Calculated properties

amorphous InGaO_x (In/Ga = 1/1), O atom (neighbours Ga at 1.83 Å (which has 4 O), In at 2.03 Å (5 O), In at 2.24 Å (6 O)), defect-free, quenched sample 5, 1 eV broadening, energy scale calibrated to ZnO's measured peak
functional: r2SCAN with a full core hole
remark: such values missed their lab check; a learned potential made the glass
photon energy at which the O K-edge absorption cross section first reaches 0.25 Mb: 531.62 eV
normalized first moment of the O K-edge XAS spectrum over 528–548 eV: 538.36 eV
O K-edge XANES peak energy (peak 1 of 2): 534.6 eV
energy of the 2nd of 2 peaks in the O K-edge XANES: 541.3 eV

low-density amorphous structure of InGaZnO4 at 5.24 grams per cubic centimetre, O atom (of a hydroxyl; neighbours Ga at 1.86 Å (which has 4 O), Ga at 1.93 Å (4 O); H at 0.997 Å; 1.0 Å from the defect) at interstitial H (charge +1; as a hydroxyl; nearest metals Ga at 2.4 Å, Ga at 2.5 Å, Zn at 2.9 Å, Zn at 3.1 Å and Ga at 3.2 Å), 1 eV broadening, energy scale calibrated to ZnO's measured peak
functional: LAK with a full core hole on r2SCAN geometries
remark: such values missed their lab check; a learned potential made the glass
photon energy at which the O K-edge absorption cross section first reaches 0.25 Mb: 534.21 eV
normalized first moment of the O K-edge XAS spectrum over 528–548 eV: 539.74 eV
O K-edge XANES peak energy (peak 1 of 2): 539.5 eV
energy of the 2nd of 2 peaks in the O K-edge XANES: 544.6 eV

amorphous In-Ga-Zn oxide (In:Ga:Zn = 3:1:2), O atom (neighbours Zn at 1.87 Å (which has 4 O), Ga at 1.97 Å (5 O), In at 2.13 Å (6 O), In at 2.34 Å (7 O)), defect-free, quenched sample 6, 1 eV broadening, energy scale calibrated to ZnO's measured peak
functional: r2SCAN with half a core hole
remark: such values missed their lab check; a learned potential made the glass
photon energy at which the O K-edge absorption cross section first reaches 0.25 Mb: 532.18 eV
normalized first moment of the O K-edge XAS spectrum over 528–548 eV: 539.17 eV
O K-edge XANES peak energy (peak 1 of 3): 534.3 eV
energy of the 2nd of 3 peaks in the O K-edge XANES: 540.6 eV
energy of the 3rd of 3 peaks in the O K-edge XAS spectrum: 546.9 eV

amorphous In-Ga-Zn-O (In:Ga:Zn = 2:3:1), O atom (neighbours In at 2.08 Å (which has 5 O), Ga at 2.11 Å (5 O), In at 2.14 Å (5 O), Zn at 2.14 Å (4 O); 2.79 Å from the defect) at an O vacancy (charge +2; the missing O was bonded to 1 In, 1 Ga and 1 Zn; nearest metals Zn at 2.3 Å, In at 2.4 Å, Ga at 2.6 Å, In at 3.0 Å and In at 3.2 Å), 1 eV broadening, energy scale calibrated to ZnO's measured peak
functional: r2SCAN with half a core hole
remark: such values missed their lab check; a learned potential made the glass; includes a lasting rearrangement of the glass
photon energy at which the O K-edge absorption cross section first reaches 0.25 Mb: 531.06 eV
normalized first moment of the O K-edge XAS spectrum over 528–548 eV: 538.48 eV
O K-edge XANES peak energy (peak 1 of 2): 532.9 eV
energy of the 2nd of 2 peaks in the O K-edge XANES: 539.4 eV

amorphous InGaO_x (In/Ga = 1/2), O atom (neighbours Ga at 1.82 Å (which has 4 O), Ga at 1.87 Å (4 O), In at 2.14 Å (5 O)), defect-free, quenched sample 7, 1 eV broadening, energy scale calibrated to ZnO's measured peak
functional: LAK with a full core hole on r2SCAN geometries
remark: such values missed their lab check; a learned potential made the glass
photon energy at which the O K-edge absorption cross section first reaches 0.25 Mb: 532.61 eV
normalized first moment of the O K-edge XAS spectrum over 528–548 eV: 538.66 eV
O K-edge XANES peak energy (peak 1 of 4): 534.2 eV
energy of the 2nd of 4 peaks in the O K-edge XANES: 536.7 eV
energy of the 3rd of 4 peaks in the O K-edge XAS spectrum: 538.2 eV
X-ray absorption peak energy Ep (O K edge, 4th of 4 peaks): 540.3 eV

amorphous In-Ga-Zn-O (In:Ga:Zn = 1:4:1), O atom (neighbours Ga at 1.95 Å (which has 5 O), Ga at 1.99 Å (5 O), Ga at 2.01 Å (5 O), Ga at 2.08 Å (6 O)), defect-free, quenched sample 2, 1 eV broadening, energy scale calibrated to ZnO's measured peak
functional: LAK with a full core hole on r2SCAN geometries
remark: such values missed their lab check; a learned potential made the glass
photon energy at which the O K-edge absorption cross section first reaches 0.25 Mb: 533.04 eV
normalized first moment of the O K-edge XAS spectrum over 528–548 eV: 539.08 eV
O K-edge XANES peak energy (peak 1 of 2): 534.8 eV
energy of the 2nd of 2 peaks in the O K-edge XANES: 541.0 eV

amorphous InZnO_x (In/Zn = 1/2), O atom (of those within 4 Å) whose 1s level changes most at an O vacancy (charge +2)
functional: r2SCAN with half a core hole
remark: such values missed their lab check; a learned potential made the glass; some sites aren't minima in HSE06; some sites include a lasting rearrangement of the glass
onset energy E_onset of the O K absorption edge at 0.25 Mb (average of 31 site values, 1 eV broadening, calibrated against the measured ZnO peak): 531.25 eV
lowest site-resolved O K-edge NEXAFS onset (31 sites, threshold of 0.25 Mb, spectra broadened by 1 eV and calibrated to the experimental peak of ZnO): 530.29 eV
31-site maximum of the O K-shell photoabsorption threshold Eth (0.25 Mb crossing, 1 eV smearing, calibrated to the experimental ZnO peak position): 532.07 eV
standard deviation (1σ) of the O K-edge absorption onset over 31 sites: 0.38 eV
O K-edge absorption onset averaged over the 3 sites bonded to 2 In and 1 Zn (0.25 Mb threshold, 1 eV broadening, calibrated to the measured ZnO peak): 531.02 eV
O K-edge absorption onset averaged over the 8 sites bonded to 2 In and 2 Zn (0.25 Mb threshold, 1 eV broadening, calibrated to the measured ZnO peak): 531.33 eV

amorphous InZnO_x (In/Zn = 5/1), O atom (neighbours Zn at 2.05 Å (which has 5 O), In at 2.14 Å (5 O), In at 2.17 Å (6 O), In at 2.17 Å (5 O); 3.39 Å from the defect) at an O vacancy (charge +2; the missing O was bonded to 3 In and 1 Zn; nearest metals Zn at 1.3 Å, In at 2.3 Å, In at 2.4 Å, In at 2.9 Å and Zn at 3.2 Å), 1 eV broadening, energy scale calibrated to ZnO's measured peak
functional: LAK with a full core hole on r2SCAN geometries
remark: such values missed their lab check; a learned potential made the glass; includes a lasting rearrangement of the glass
photon energy at which the O K-edge absorption cross section first reaches 0.25 Mb: 531.52 eV
normalized first moment of the O K-edge XAS spectrum over 528–548 eV: 538.21 eV
O K-edge XANES peak energy (peak 1 of 3): 533.3 eV
energy of the 2nd of 3 peaks in the O K-edge XANES: 535.5 eV
energy of the 3rd of 3 peaks in the O K-edge XAS spectrum: 540.3 eV

amorphous In-Ga oxide (In:Ga = 3:1), O atom (of a hydroxyl; neighbours Ga at 1.97 Å (which has 5 O), In at 2.13 Å (4 O), In at 2.60 Å (6 O); H at 0.988 Å; 0.99 Å from the defect) at interstitial H (charge +1; as a hydroxyl; nearest metals Ga at 2.5 Å, In at 2.6 Å, In at 2.9 Å, In at 3.0 Å and In at 3.1 Å), 1 eV broadening, energy scale calibrated to ZnO's measured peak
functional: r2SCAN with a full core hole
remark: such values missed their lab check; a learned potential made the glass
photon energy at which the O K-edge absorption cross section first reaches 0.25 Mb: 533.43 eV
normalized first moment of the O K-edge XAS spectrum over 528–548 eV: 539.38 eV
O K-edge XANES peak energy (peak 1 of 3): 535.5 eV
energy of the 2nd of 3 peaks in the O K-edge XANES: 537.9 eV
energy of the 3rd of 3 peaks in the O K-edge XAS spectrum: 542.1 eV

amorphous In-Ga-Zn-O (In:Ga:Zn = 2:1:1), O atom (of a hydroxyl; neighbours Zn at 2.00 Å (which has 5 O), In at 2.18 Å (6 O), In at 2.25 Å (6 O); H at 1.007 Å; 1.01 Å from the defect) at interstitial H (charge +1; as a hydroxyl; nearest metals Ga at 2.4 Å, In at 2.5 Å, Zn at 2.6 Å, In at 2.6 Å and Zn at 3.0 Å), 1 eV broadening, energy scale calibrated to ZnO's measured peak
functional: r2SCAN with a full core hole
remark: such values missed their lab check; a learned potential made the glass
photon energy at which the O K-edge absorption cross section first reaches 0.25 Mb: 533.53 eV
normalized first moment of the O K-edge XAS spectrum over 528–548 eV: 539.58 eV
oxygen K-shell absorption peak energy Ep (only peak): 539.2 eV

amorphous InZnO_x (In/Zn = 1/5), O atom (neighbours Zn at 1.91 Å (which has 3 O), Zn at 1.93 Å (4 O), Zn at 2.02 Å (4 O), Zn at 2.03 Å (4 O)), defect-free, quenched sample 4, 1 eV broadening, energy scale calibrated to ZnO's measured peak
functional: LAK with a full core hole on r2SCAN geometries
remark: such values missed their lab check; a learned potential made the glass
photon energy at which the O K-edge absorption cross section first reaches 0.25 Mb: 531.81 eV
normalized first moment of the O K-edge XAS spectrum over 528–548 eV: 538.67 eV
O K-edge XANES peak energy (peak 1 of 3): 534.6 eV
energy of the 2nd of 3 peaks in the O K-edge XANES: 538.3 eV
energy of the 3rd of 3 peaks in the O K-edge XAS spectrum: 541.7 eV

amorphous In-Ga-Zn-O (In:Ga:Zn = 2:2:1), O atom (of a hydroxyl; neighbours Zn at 1.99 Å (which has 4 O), In at 2.15 Å (6 O); H at 0.986 Å; 0.99 Å from the defect) at interstitial H (charge +1; as a hydroxyl; nearest metals Zn at 2.3 Å, Zn at 2.5 Å, In at 2.7 Å, Ga at 2.9 Å and Ga at 3.0 Å), 1 eV broadening, energy scale calibrated to ZnO's measured peak
functional: r2SCAN with a full core hole
remark: such values missed their lab check; a learned potential made the glass; includes a lasting rearrangement of the glass
photon energy at which the O K-edge absorption cross section first reaches 0.25 Mb: 533.25 eV
normalized first moment of the O K-edge XAS spectrum over 528–548 eV: 539.38 eV
O K-edge XANES peak energy (peak 1 of 2): 536.7 eV
energy of the 2nd of 2 peaks in the O K-edge XANES: 539.1 eV

amorphous InGaO_x (In/Ga = 1/5), O atom (neighbours Ga at 1.81 Å (which has 4 O), Ga at 1.86 Å (4 O), Ga at 2.11 Å (5 O)), defect-free, quenched sample 6, 1 eV broadening, energy scale calibrated to ZnO's measured peak
functional: r2SCAN with half a core hole
remark: such values missed their lab check; a learned potential made the glass
photon energy at which the O K-edge absorption cross section first reaches 0.25 Mb: 532.68 eV
normalized first moment of the O K-edge XAS spectrum over 528–548 eV: 539.50 eV
O K-edge XANES peak energy (peak 1 of 3): 535.5 eV
energy of the 2nd of 3 peaks in the O K-edge XANES: 539.9 eV
energy of the 3rd of 3 peaks in the O K-edge XAS spectrum: 545.1 eV

amorphous GaZnO_x (Ga/Zn = 2/1), O atom (neighbours Ga at 1.84 Å (which has 4 O), Ga at 1.87 Å (4 O), Zn at 2.06 Å (2 O); 3.32 Å from the defect) at an O vacancy (charge 0; the missing O was bonded to 2 Ga and 2 Zn; nearest metals Zn at 1.6 Å, Zn at 1.6 Å, Ga at 1.9 Å, Ga at 2.5 Å and Ga at 3.5 Å), 1 eV broadening, energy scale calibrated to ZnO's measured peak
functional: r2SCAN with a full core hole
remark: such values missed their lab check; a learned potential made the glass
photon energy at which the O K-edge absorption cross section first reaches 0.25 Mb: 532.37 eV
normalized first moment of the O K-edge XAS spectrum over 528–548 eV: 538.57 eV
O K-edge XANES peak energy (peak 1 of 3): 533.8 eV
energy of the 2nd of 3 peaks in the O K-edge XANES: 537.2 eV
energy of the 3rd of 3 peaks in the O K-edge XAS spectrum: 544.7 eV

amorphous In-Ga-Zn-O (In:Ga:Zn = 1:3:6), O atom (neighbours Ga at 1.87 Å (which has 4 O), Zn at 1.99 Å (4 O), Zn at 2.02 Å (4 O), Zn at 2.26 Å (3 O); 3.45 Å from the defect) at an O vacancy (charge 0; the missing O was bonded to 4 Zn; nearest metals Zn at 1.6 Å, Zn at 1.8 Å, Zn at 1.8 Å, Zn at 2.9 Å and Zn at 3.1 Å), 1 eV broadening, energy scale calibrated to ZnO's measured peak
functional: r2SCAN with a full core hole
remark: such values missed their lab check; a learned potential made the glass
photon energy at which the O K-edge absorption cross section first reaches 0.25 Mb: 532.21 eV
normalized first moment of the O K-edge XAS spectrum over 528–548 eV: 538.44 eV
oxygen K-shell absorption peak energy Ep (only peak): 536.6 eV

amorphous Ga-Zn oxide (Ga:Zn = 5:1), O atom (of a hydroxyl; neighbours Ga at 1.85 Å (which has 4 O), Zn at 2.12 Å (4 O); H at 0.982 Å; 0.98 Å from the defect) at interstitial H (charge +1; as a hydroxyl; nearest metals Ga at 2.3 Å, Zn at 2.4 Å, Zn at 2.8 Å, Ga at 3.0 Å and Ga at 3.3 Å), 1 eV broadening, energy scale calibrated to ZnO's measured peak
functional: LAK with a full core hole on r2SCAN geometries
remark: such values missed their lab check; a learned potential made the glass
photon energy at which the O K-edge absorption cross section first reaches 0.25 Mb: 533.83 eV
normalized first moment of the O K-edge XAS spectrum over 528–548 eV: 539.32 eV
O K-edge XANES peak energy (peak 1 of 2): 537.4 eV
energy of the 2nd of 2 peaks in the O K-edge XANES: 540.1 eV

amorphous GaZnO_x (Ga/Zn = 1/5), O atom (neighbours Zn at 1.94 Å (which has 4 O), Zn at 1.97 Å (4 O), Zn at 2.03 Å (4 O), Zn at 2.07 Å (5 O)), defect-free, quenched sample 4, 1 eV broadening, energy scale calibrated to ZnO's measured peak
functional: LAK with a full core hole on r2SCAN geometries
remark: such values missed their lab check; a learned potential made the glass
photon energy at which the O K-edge absorption cross section first reaches 0.25 Mb: 531.97 eV
normalized first moment of the O K-edge XAS spectrum over 528–548 eV: 538.40 eV
O K-edge XANES peak energy (peak 1 of 3): 535.1 eV
energy of the 2nd of 3 peaks in the O K-edge XANES: 537.6 eV
energy of the 3rd of 3 peaks in the O K-edge XAS spectrum: 542.8 eV

amorphous In-Ga oxide (In:Ga = 2:1), O atom (of a hydroxyl; neighbours Ga at 1.99 Å (which has 5 O), Ga at 2.01 Å (6 O), In at 2.31 Å (6 O); H at 1.022 Å; 1.02 Å from the defect) at interstitial H (charge +1; as a hydroxyl; nearest metals Ga at 2.4 Å, Ga at 2.4 Å, Ga at 2.4 Å, In at 2.8 Å and In at 2.9 Å), 1 eV broadening, energy scale calibrated to ZnO's measured peak
functional: LAK with a full core hole on r2SCAN geometries
remark: such values missed their lab check; a learned potential made the glass
photon energy at which the O K-edge absorption cross section first reaches 0.25 Mb: 533.59 eV
normalized first moment of the O K-edge XAS spectrum over 528–548 eV: 540.21 eV
O K-edge XANES peak energy (peak 1 of 3): 535.1 eV
energy of the 2nd of 3 peaks in the O K-edge XANES: 540.8 eV
energy of the 3rd of 3 peaks in the O K-edge XAS spectrum: 542.1 eV